DFT results

| Compound | Space group | System | Functional | Remark | Result |
|---|---|---|---|---|---|
| GeO3Zr | Amm2 | - | MACE-MPA-0 (machine-learned potential) | - | mean atomic volume 14.8 Å³ per atom |
| B2CrMo | I-4m2 | - | MACE-MPA-0 (machine-learned potential) | - | softest optical mode frequency at q = 0 (negative if unstable) 141.7 cm-1 |
| CPbSi3 | C2/m | - | r2SCAN+rVV10 | - | density of states N(E) averaged over approximately E_F ± 0.2 eV 0.191 states/eV per atom |
| Cu3O12Ti4Y | Im-3 | - | GGA-PBE | doubtful: the average over energy may be far from the value at the Fermi level itself, and can even change the other way | spin polarization around the Fermi energy -74.01 % |
| AlBIn2N4 | Cm | - | PET-MAD-S 1.6 (machine-learned potential) | - | formation energy per atom -0.39 eV per atom |
| zinc-blende GeSi | F-43m | +1.5% biaxial strain in the (001) plane | GGA-PBE | - | mean atomic volume 22.5 Å³ per atom |
| BiCuF6K2 | P4/mmm | - | PET-MAD-S 1.6 (machine-learned potential) | - | mean atomic volume 17.9 Å³ per atom |
| TiW2Si2C5 | R3m | - | GGA-PBE | - | mass density 7.381 g/cm3; mean nearest-neighbour (NN) spacing 1.951 Å; cell parameter a 3.178 Å; length of lattice vector c 41.04 Å; average W-site bond length (4 nearest neighbors) 2.037 Å |
| MgMn6Sn6 | P6/mmm | -1.5% biaxial strain in the (0001) plane | GGA-PBEsol | - | (0001) out-of-plane strain 0.746 % |
| K2PdF4 | I4/mmm | -2% biaxial strain in the (001) plane | GGA-PBE | - | cell parameter a 4.299 Å; length of lattice vector c 13.26 Å; mass density 3.531 g/cm3; mean nearest-neighbour (NN) spacing 2.278 Å; smallest first-neighbour distance of potassium 2.608 Å; longest K–neighbour distance in the first coordination sphere 3.051 Å |
| TlGaSeTe | R3m | - | LDA | - | bulk modulus K 31 GPa |
| SeSn4Te3 | C2/m | - | LDA | - | computed bandgap energy 0.00 eV |